We ran PET-MAD-S 1.6 (machine-learned potential) on cubic Ba3GeSe4 (space group Pm-3m, cubic) and found that its Voigt–Reuss–Hill shear modulus is 24.07 GPa, its Hill Young's modulus EH is 60.98 GPa, its c11 is 99.75 GPa, its c12 is 15.43 GPa, its c44 is 16.24 GPa and its polycrystalline Poisson's ratio ν (Hill average) is 0.267. We ran hybrid DFT (HSE06) on cubic V3O4 (space group Fd-3m, cubic) (biaxially strained by +2.4% in the (001) plane) and found that its magnetic moment is 1.00 μB/atom. When h-BN (space group P63/mmc) (+2% uniaxial strain along [1-100], other dimensions held) is calculated with DFT (LDA), the E_strained − E_unstrained is 9.418 meV per atom and the uniaxial tensile stress (negative in compression) is 17.57 GPa. We ran DFT (PBE) on monoclinic CoPd3Si4 (space group Pm, monoclinic) (biaxially strained by +2.4% in the (001) plane) (remark: doubtful: it includes the strain energy of another functional's geometry) and found that its E_strained − E_unstrained is 0.255 meV per atom. When trigonal Ga8P2As3Sb3 (space group P3m1, trigonal) is calculated with DFT (PBE), the atomic volume is 25.3 Å3/atom. When hexagonal VSnS2Se2 (space group P-6m2, hexagonal) (at p = 6 GPa) is calculated with PBE+D3(BJ), the atomic volume is 18.5 Å3/atom. When Sn4S5Te3 (space group Cm) (+3% biaxial strain in the (100) plane) is calculated with PBE+D3(BJ), the maximum first-shell S–neighbour separation r_max is 2.725 Å and the out-of-plane strain normal to (100) is -3.225 %. We ran HSE03 on a sheet of GeSb2STe3 (-3% uniaxial strain in its plane, at right angles to a shortest lattice vector) (remark: doubtful) and found that its CBM depth below vacuum is 4.60 eV. When orthorhombic ScMnCo (space group Amm2, orthorhombic) is calculated with DFT (PBE) (remark: doubtful), the cell parameter a is 8.253 Å, the cell parameter along the b axis is 4.876 Å, the unit-cell parameter c is 8.258 Å, the ρ_calc is 6.349 g/cm3, the average nearest-neighbor distance ⟨dNN⟩ is 2.522 Å and the minimum first-shell coordination distance d_min of Mn is 2.358 Å. We ran PBE+D3(BJ) on monoclinic BiVAs2Cl2 (space group Pm, monoclinic) (constrained to the LuVAs2Cl2 lattice) and found that its magnetic moment is 0.29 μB/atom. We ran GLLB-SC on kesterite CZTS and found that its computed VBM–CBM gap is 1.17 eV. When cubic Ca6BiSiN2 (space group Fm-3m, cubic) is calculated with DFT (PBEsol), the bulk modulus is 61 GPa. We ran PW91 on trigonal CaGaAl2As (space group P3m1, trigonal) (-2% strain applied along the [0001] axis) and found that its atomic volume is 22.0 Å3/atom. When anatase TiO2 (space group I41/amd) (+3% shear strain between [100] and [001]) is calculated with DFT (PBEsol) (remark: doubtful: differences from other cells or methods may come from unequal k-meshes, smearings or other settings), the static dielectric constant κ is 48.3. Experimentally, unstrained TiO2 (anatase, I41/amd) has a static permittivity of 31 (average over directions). When SnGe2Si7 (space group R3m) is calculated with PET-MAD-S 1.6 (machine-learned potential), the c44 is 39.93 GPa. When Cs2ZnBr4 (space group Pnma) (+1.5% uniaxial strain along [010], other dimensions held) is calculated with PET-MAD-S 1.6 (machine-learned potential), the E_strained − E_unstrained is 0.593 meV per atom and the uniaxial tensile stress (negative in compression) is 0.315 GPa. When orthorhombic SrPbTiSnO6 (space group Pmm2, orthorhombic) (biaxially strained by -3% in the (001) plane) is calculated with DFT (LDA) (remark: doubtful), the conduction-band effective mass is 2.30 m0. When SnGeSi2O8 (space group P2/m) (-1.2% biaxial strain in the (001) plane) is calculated with HSE06@PBE, the computed min. direct gap is 4.208 eV. When monoclinic In2GaAlO6 (space group Cm, monoclinic) (+1.2% strain applied along the [100] axis) is calculated with MACE-MPA-0 (machine-learned potential), the E_strained − E_unstrained is 0.500 meV per atom and the uniaxial tensile stress (negative in compression) is 1.106 GPa. When tetragonal CoPtAgAl (space group P4mm, tetragonal) is calculated with SCAN (remark: doubtful: it includes the strain energy of another functional's geometry), the E_form is -0.20 eV per atom. When monoclinic In4Ga3ScN8 (space group Pm, monoclinic) is calculated with DFT (PBE), the atomic volume is 14.3 Å3/atom. When monoclinic W3MoSe2Te6 (space group Pm, monoclinic) (biaxially strained by +0.5% in the (001) plane) is calculated with optB88-vdW, the D(E) averaged from about 0.4 eV below to about 0.4 eV above EF is 0.293 states/eV per atom. We ran SevenNet-0 (machine-learned potential) on orthorhombic Zr3N2O3 (space group Cmcm, orthorhombic) (+2.4% biaxial strain parallel to (001), zero out-of-plane strain) and found that its E_strained − E_unstrained is 19.08 meV per atom and its ⟨σ∥⟩ (tension positive) is 8.138 GPa. We ran PET-OMAD-S+D3(BJ) (machine-learned potential) on W3MoSe8 (space group Pmm2) (+3% biaxial strain in the (010) plane) and found that its atomic volume is 19.6 Å3/atom. When stage-2 lithiated graphite (LiC12) is calculated with vdW-DF-C09, the D(E) averaged from about 0.4 eV below to about 0.4 eV above EF is 0.127 states/eV per atom. We ran TPSS on orthorhombic FeGeSi (space group Fmmm, orthorhombic) (biaxially strained by +3% in the (001) plane) and found that its D(E) averaged from about 0.4 eV below to about 0.4 eV above EF is 0.417 states/eV per atom and its highest spin magnetic moment among all atomic sites is 1.252 Bohr magnetons. When monoclinic ordered Sc0.5Al0.5N (space group C2/m, monoclinic) is calculated with DFT (PBEsol), the lowest zone-center optical phonon frequency (negative if imaginary) is 212.8 1/cm, the one-third of the trace of the high-frequency dielectric tensor is 8.171 and the orientationally averaged refractive index in the long-wavelength limit is 2.858. When CdZn3S4 (space group Pm) is calculated with PET-OMat-S (machine-learned potential), the atomic volume is 21.6 Å3/atom. When BP (space group P63/mmc) is calculated with DFT (PBE) (remark: doubtful: it includes the strain energy of another functional's geometry), the E_form is -0.04 eV per atom. Experimentally, BP (cubic, F-43m) has a formation enthalpy of -115.5 kJ/mol (298 K). When cubic BaSrFeH6 (space group F-43m, cubic) (constrained to the BaCaFeH6 lattice) is calculated with DFT (PBEsol), the average nearest-neighbor distance ⟨dNN⟩ is 1.834 Å and the mean distance d_avg of the 12 nearest atoms from the Sr site is 2.642 Å. We ran GFN1-xTB (tight binding) on tetragonal ordered Ga0.8Al0.2As (space group I-4, tetragonal) and found that its lowest zone-center optical phonon frequency (negative if imaginary) is 72.93 1/cm. When W2Hf2S3Te5 (space group Pm) is calculated with rev-vdW-DF2, the mean distance d_avg of the 6 nearest atoms from the Hf site is 2.767 Å.